Computed values

earliest transition state on the aqueous H₂O₂ oxidation path of the Ge-Si bond of the SiGe cluster GeH₂(SiH₃)-SiH₃, 1 further explicit water, etchant at 1 mol/L, multistep oxidation; at this point: Si-O forms by B3LYP-D4/C-PCM => Ge–Si(leaving group) distance 2.395 Å, magnitude of the imaginary wavenumber 92 1/cm
second intermediate in the aqueous oxidation of the Ge-Si bond of Ge(SiH3)(OH)2-SiH3 (a cluster model of SiGe) by HO2⁻, 2 further explicit waters, etchant at 1 mol/L, multistep oxidation; at this point: with the bond broken and nothing in its place by B3LYP-D4/C-PCM => Ge–Si(leaving group) distance 4.273 Å
INT2 for Ge–Si bond cleavage in GeH₂(OH)-SiH₃ (SiGe cluster model) by aqueous NH₂O⁻, 3 further explicit waters, etchant at 1 mol/L, associative path; at this point: with the bond broken and a new group on the center by B3LYP-D4/C-PCM => Ge–Si(leaving group) distance 4.393 Å
third transition state in the aqueous oxidation of the Ge-Si bond of Ge(OSiH3)2(SiH3)-SiH3 (a cluster model of SiGe under its native oxide) by H2O2, 3 further explicit waters, etchant at 1 mol/L, multistep oxidation; at this point: Ge-O forms, O-O breaks and 2 H transfers by B3LYP-D4/C-PCM => Ge–Si(leaving group) distance 3.141 Å, magnitude of the imaginary wavenumber 34 1/cm, Ge···O distance for the bond being formed 2.920 Å, angle of the bond being formed to the leaving-group bond 33 degrees